Simulation summary

r2SCAN+rVV10 run on pristine monoclinic ZrO₂(1̄11), Cl atom (bonded to 2 Zr of the surface) of reacted AlCl3 (split into AlCl2 (on O and Zr) and Cl (on Zr)), coverage 0.75 per nm² (remark: other products may be lower) finished: closest Cl–Zr contact distance to the surface = 2.62 angstrom, distance from Cl to the farthest surface Zr atom bonded to it = 2.89 angstrom, height h above the top non-H atom of the adsorbate-free slab = 0.9 angstrom